formula & symmetry & theory & p-type pinning level E$_{pin}$ − E$_{VBM}$ [eV] & n-type pinning energy below the CBM [eV] \\
\hline
Al$_2$MgN$_4$Si & I$\bar{4}$2m & the study of doping limits (r²SCAN, against HSE06's band edges) & 1.95 & 0.01 \\
chalcopyrite cadmium tin arsenide & I$\bar{4}$2d & the study of doping limits (r²SCAN+rVV10, against HSE06's band edges) & -0.11 & -0.80 \\